## Ga2AlAs3 (P31m)
HSE06 hybrid DFT results
theoretical E_gap: 1.52 eV

## rhombohedral NaLi2PBr6 (R-3, No. 148)
HSE06 hybrid DFT results
remark: doubtful
m_e*: 1.64 mₑ

## galena (lead sulfide), (111) in-plane biaxial strain of -1%
WC results
strain energy: 1.435 meV atom⁻¹
average in-plane stress (σ_xx + σ_yy)/2 (tensile > 0): -0.884 GPa

## cubic cesium hafnium bromide
evGW0@r2SCAN results
theoretical direct band gap: 6.118 eV

## tetragonal Sr2Ca2Ru4SiGe3 (I4mm, No. 107), (001) in-plane biaxial strain of +1.6%
r2SCAN+SOC results
V/N: 22.0 Å^3/atom

## tetragonal YAu2Si2 (I4/mmm, No. 139), cell parameters taken from YCu2Si2
HSE06 hybrid DFT results
lowest q = 0 optical phonon frequency ν_opt (minus sign if imaginary): 74.27 cm-1

## Ca2Mn3AgGe4 (C222)
r2SCAN meta-GGA results
electronic density of states near the Fermi level (within about 0.4 eV): 0.433 states/eV per atom
spin polarization near E_F: -25.82 %
largest local magnetic moment (spin contribution): 4.061 μB
energy of mixing ΔE_mix (reference states: CaAg2Ge2 and CaMn2Ge2, both in space group I4/mmm): 1.674 meV atom⁻¹

## orthorhombic Rb2K3LiO2Te (Pmm2, No. 25)
r2SCAN+D4 results
remark: doubtful: it includes the strain energy of another functional's geometry
formation enthalpy: -1.29 eV/atom

## GeAlSbSe (P3m1)
HSE06+D3(BJ) results
theoretical E_gap: 0.94 eV

## orthorhombic La2Pd3 (Immm, No. 71)
MACE-MPA-0 (machine-learned potential) results
remark: without LO-TO splitting
ω_max(Γ): 165 cm-1

## YScSi (P4/nmm)
r2SCAN meta-GGA results
D_calc: 3.921 g cm⁻³
average nearest-neighbor distance: 2.943 Å
a-axis length: 4.200 Å
c: 7.776 Å
average nearest-neighbor distance at the 9-coordinate Si site: 2.985 Å

## trigonal Hf4In2CO (P-3m1, No. 164), cell parameters taken from Ti4In2CO
r2SCAN meta-GGA results
theoretical E_gap: 0.00 eV